DFT results

Task: estimate the r²SCAN-D4/SMD//B3LYP-D4 result for the aqueous cleavage of the Si-Cl bond of Si(SiH3)3-Cl (a cluster model of silicon after a halogen's etch) by HO2⁻ (keeping its O-O bond) (3 further explicit waters, etchant at 1 mol/L, associative path) (remark: this method missed its lab check; no saddle was found, so a constrained structure stands in for it; in ωB97M-V/SMD it lies below a neighboring minimum, so is no barrier from that side).
Answer: Gibbs free energy of the first transition state (Si-O bond formation) relative to the separated reactants at 25 °C 26.1 kJ/mol

Q: What does ωB97M-V/C-PCM//B3LYP-D4 give for the aqueous oxidation of the Si-H bond of Si(SiH3)(CH3)(OH)-H (a cluster model of silicon with carbon) by H2O2 (3 further explicit waters, etchant at 1 mol/L, multistep oxidation) (remark: this method missed its lab check; in ωB97M-V/SMD it lies below a neighboring minimum, so is no barrier from that side)?
A: The ΔG‡(TS1) relative to separated reactants (Si–O formation + 2 H transfers, 25 °C) is 96.6 kJ/mol.

Q: What does ωB97M-V/SMD//B3LYP-D4 give for Si-O bond breaking by H<sub>2</sub>O<sub>2</sub>(aq), without O-O scission, in SiO<sub>2</sub> modeled as a Si(OH)<sub>2</sub>F-OSiH<sub>3</sub> cluster (3 further explicit waters, etchant at 1 mol/L, associative path) (remark: this method missed its lab check; in ωB97M-V/SMD it lies below a neighboring minimum, so is no barrier from that side)?
A: The free energy of TS1 (Si–O formation with H transfer) relative to the isolated reactants at 25 °C is 48.7 kJ/mol.

Q: What does r²SCAN-D4/SMD//B3LYP-D4 give for acid hydrolysis of the Si–N bond in the silicon nitride cluster model SiH(OH)<sub>2</sub>-NHSiH<sub>3</sub> by H<sub>3</sub>O⁺ in aqueous solution (3 further explicit waters, etchant at 1 mol/L, associative path) (remark: this method missed its lab check; the vibrations don't confirm a saddle)?
A: The Gibbs free energy of the first transition state (Si-O bond formation) relative to the separated reactants at 25 °C is 39.4 kJ/mol.